First-principles data

DD-PBE0 on HSE06 geometries gives a defect pair of titanium incorporated on the aluminum sublattice and zinc incorporated on the aluminum sublattice (Ti(Al)–Zn(Al)) in wurtzite AlN (P6_3mc) (charge -1, spin 1/2, about Cs symmetry) a total spin-up minus spin-down population of the Al atoms of 0.05 electrons, a total spin-up minus spin-down population of the N atoms of 0.07 electrons, a total spin-up minus spin-down population of the Ti atoms of 0.88 electrons and a total spin-up minus spin-down population of the Zn atoms of 0.00 electrons.